Simulation summary

crystal, space group, system, method, remark, result
trigonal SiO2 (silicon dioxide), P3121, +2.4% (0001) biaxial strain, PET-OMAD-S (machine-learned potential), -, strain energy per atom 3.657 meV per atom; mean biaxial stress (tension positive) 1.798 GPa
G-phase Al16Co7Ti6, -, -, GGA-PBE, -, maximum site-projected spin moment 0.000 Bohr magnetons
orthorhombic Hf2FeKO6, Amm2, -, GGA-PBEsol, not the ground state, total magnetic moment per atom 0.50 μB per atom
alpha-manganese(II) sulfide, Fm-3m, -2.4% (001) biaxial strain, GGA-PBE, not the ground state, calculated bandgap 0.00 eV
triclinic AlSc2YN4, P1, -, PBE0, -, calculated smallest direct gap 2.257 eV
monoclinic HfZrO4 (HZO), C2/m, -, GGA-PBEsol, -, volume 10.7 A^3/atom
monoclinic Mg2HgO3, Cm, -, SevenNet-l3i5 (machine-learned potential), -, volume 14.1 A^3/atom
orthorhombic Nb2CSi, Pmmn, -, MACE-MPA-0 (machine-learned potential), without LO-TO splitting, highest optical phonon frequency at Γ 528 cm-1
CrSbS3 (chromium antimony trisulfide), -, 2D sheet, HSE03, -, maximum site-projected spin moment 3.261 Bohr magnetons
trigonal MoWSeTe2S, P3m1, +0.5% (0001) biaxial strain, r²SCAN, -, CBM effective mass 0.87 m0
trigonal SnPb2I6, P3m1, +4.5% (0001) biaxial strain, PBE0@PBE, -, calculated bandgap 3.15 eV
YCoAl9, P63/mmc, -, GGA-PBE, -, total magnetic moment per atom 0.00 μB per atom